HSE06 predicts that an O vacancy near the interface of nitrided SiO2 on the polar faces of 4H-SiC (3.0 Å into the amorphous SiO2 from interface 1, the Si face, (0001), of 4H-SiC against nitrided SiO2, at a site bonded to 2 Si) (remark: one site in one model; a lower state of another sort isn't counted; this method missed its lab check) has a transition level above valence band of 4H-SiC (+2/0) of 0.84 eV, a transition level below conduction band of 4H-SiC (+2/0) of 2.30 eV, a transition level above valence band of amorphous SiO2 (+2/0) of 3.37 eV and a transition level below conduction band of amorphous SiO2 (+2/0) of 4.10 eV.
HSE06 gives an interstitial H atom close to the interface between Al2O3 and 4H-SiC(0001) (1.2 Å into the amorphous Al2O3 from interface 1, the Si face, (0001), of 4H-SiC against Al2O3, bonded to 1 O at charge +1, bonded to 2 Al at charge -1) (remark: one site in one model; the glass itself may hold the carrier; includes a wider rearrangement of the stack; its depth differs with its charge; this method missed its lab check) a transition level above valence band of 4H-SiC (+1/-1) of 2.54 eV, a transition level below conduction band of 4H-SiC (+1/-1) of 0.59 eV, a transition level above valence band of amorphous Al2O3 (+1/-1) of 4.27 eV and a transition level below conduction band of amorphous Al2O3 (+1/-1) of 1.17 eV.